Computed values

crystal	space group	case	functional	remark	result
surface reaction Si(CH3)3(OC(CH3)(CHC(CH3)(O)))(ads) → Si(CH3)2(OC(CH3)(CHC(CH3)(O)))(ads) + CH3(ads) on Pt(111)	-	-	rev-vdW-DF2	-	Si-C distance in the transition state (breaking bond) 2.09 Å; magnitude of the transition state's imaginary frequency (rigid slab) 157 cm-1; net Bader charge on the adsorbate in the transition state 0.22 e; zero-point correction to the forward barrier -0.06 eV
an N vacancy with added O near the interface of Al2SiO5 on GaN(0001)	-	1.5 Å into the GaN from interface 1, the Ga face, (0001), of GaN against Al2SiO5	HSE06 hybrid DFT	one site in one model; the defect moves or rebonds away from this site; includes a wider rearrangement of the stack; not checked against measurements	passivation reaction energy (negative if exothermic) exchanging atoms with O2 molecules (Fermi level at mid-gap of GaN) -2.98 eV; passivation reaction energy (negative if exothermic) from H2O, releasing H2 (Fermi level at mid-gap of GaN) -0.37 eV
a-InGaO (In:Ga = 1:5)	-	O atom (bonded to 2 In and 2 Ga; 3.32 Å from the defect) at an O vacancy holding one H (charge -1; as H on metal; the missing O was bonded to 1 In and 2 Ga; nearest metals Ga at 1.6 Å, In at 1.7 Å, Ga at 2.2 Å, Ga at 3.3 Å and In at 3.4 Å)	HSE06 on r2SCAN geometries	such values missed their lab check; a learned potential made the glass; metals trap two of the electrons, and in HSE06 such forms are almost never as stable as charge +1; includes a lasting rearrangement of the glass	quadrupole coupling C_Q of ¹⁷O 2.65 MHz
a single Pt adatom on bare RuAl(110)	-	-	RPBE	the same calculation in r2SCAN+rVV10 missed its lab check on barriers	hopping diffusion barrier in the easiest direction 0.519 eV
wurtzite beryllia	P63mc, hexagonal	boron at the beryllium position, net spin 0 μB at charge -3 and 1 μB at charge -4, in a metastable form at charge -3	r2SCAN meta-GGA	the same atoms are lower as another defect; an unsure charge correction; such values missed their lab check	emission width at 0 K (hole capture at charge -4) 0.73 eV
baddeleyite-type hafnium dioxide	-	complex of calcium at the hafnium position and sulfur at the oxygen position, charge +1, spin 1/2, on the O site with 3 Hf at a mean 2.08 Å, about C1 symmetry, nucleus: O with 4 Hf at 2.12 to 2.28 Å, 2.82 Å from the atom with the most spin	HSE06 hybrid DFT	this charge is never the stable one	isotropic ¹⁷O hyperfine coupling a -4.43 MHz; axial ¹⁷O hyperfine coupling b (A∥ = a + 2b) -2.01 MHz; quadrupole coupling eQVzz/h of ¹⁷O -0.97 MHz; field-gradient asymmetry η 0.46; net spin on the atom (in its Voronoi cell) 0.012 electrons; net s spin on the atom (in its PAW sphere) 0.001 electrons
amorphous In-Zn oxide (In:Zn = 1:1)	-	Zn atom (bonded to 4 O; 3.70 Å from the defect) at interstitial H (charge +1; as a hydroxyl; nearest metals Zn at 2.3 Å, Zn at 2.3 Å, Zn at 2.6 Å, In at 2.6 Å and In at 2.8 Å)	r2SCAN meta-GGA	not checked against measurements; a learned potential made the glass; without the cell's charged background, about 0.2 eV higher per unit of positive charge; with the core hole its sign may differ	initial-state Zn 1s binding-energy shift (relative to its element's mean in the defect-free film) 0.27 eV; initial-state Zn 1s binding-energy shift (relative to the same atom without the defect) 0.18 eV
dissociation of adsorbed WOF4 into adsorbed WF4 and O on I-covered, Si-terminated tetragonal WSi2(112) (5.6 I nm⁻²)	-	1.24 nm² cell	RPBE//rev-vdW-DF2	the layer has a lower arrangement that the search missed; the surface itself rearranges; the layer rearranges into a higher form than its reference, and a lower one may exist; may include a further rebuilding of the surface; DFT didn't follow the whole path	energy of the transition state relative to the gas-phase reactant 4.12 eV
a shorted capacitor of polar (Pca21) ZrO2 (001) between Zr-ended ZrB2(0001) electrodes	-	8 cation planes thick, AlB2-type ZrB2 strained to fit the film, abrupt single-domain model, polarization counted from cubic fluorite	PBEsol on r2SCAN+rVV10 geometries	the same calculation in r2SCAN+rVV10 missed its lab check; includes any change in the interface's bonding	change in the electron barrier on polarization switching (pointing away from the electrode minus toward it) 0.41 eV
bare (111)-oriented silver surface	-	ordered monolayer of the alkyne C8H6 (R-C≡CH → RCC* + ½ H2, R = phenyl), 3.97 molecules per nm², 2 per cell	rev-vdW-DF2	this kind of calculation missed its lab check	monolayer thickness (from the uncoated surface's top atom to the molecules', not counting H) 5.8 Å
bare Ir(111)	-	band of the umbrella of CH3 bonded to N (mixed with the antisymmetric deformation of CH3 bonded to N; 7 modes per cell) at the reacting site after the step Ti(NMe2)4 → Ti(NMe2)3* + NMe2*, 1.0 nm² cell	r2SCAN+rVV10	such values missed their lab check in r2SCAN+rVV10; the product may have lower forms	harmonic wavenumber (intensity-weighted mean) 1426 cm-1; harmonic wavenumber with D in place of H 1057 cm-1
SiClCH3* → CH3* + SiCl* on the Mo/Si-terminated tetragonal MoSi2(110) surface	-	-	rev-vdW-DF2	not checked against measurements	reaction energy (each species adsorbed separately) 0.54 eV
hexagonal La2O3	P-3m1	Ge on La's site next to a vacancy of O, charge 0, spin 1/2, on the O site with 4 La at a mean 2.39 Å, about Cs symmetry, nucleus: La with 7 O at 2.34 to 2.94 Å, 3.89 Å from the atom with the most spin, mean of 2 alike	DD-PBE0 on HSE06 geometries	this charge is never the stable one; the isotropic part lacks core polarization	isotropic ¹³⁹La hyperfine coupling a 7.80 MHz; axial ¹³⁹La hyperfine coupling b (A∥ = a + 2b) 2.47 MHz
VN	P-6m2	K on V's site	RPBE on r2SCAN geometries	not checked against measurements; a structure wasn't relaxed in its final electronic state	solution energy (against bulk K and bulk V) 9.66 eV
(0001) surface of β-Si3N4 bearing 6.0 NH2 and 6.0 NH per square nanometer	-	band of the Si-Cl stretch of Cl bonded to Si (one mode per cell) at the reacting site after the step N-H* + SiMe3Cl → N-SiMe2Cl* + CH4, 1.5 nm² cell	r2SCAN+rVV10	the product may have lower forms; less sure, as it couples to atoms that were held	share of the named motion in the band 70 %
substitutional C on an O site with added H near the amorphous HfO2/amorphous InGaZnO4 interface	-	6.7 Å into the amorphous InGaZnO4 from interface 1	HSE06 hybrid DFT	one site in one model	net spin moment (charge state -1) 0.00 μB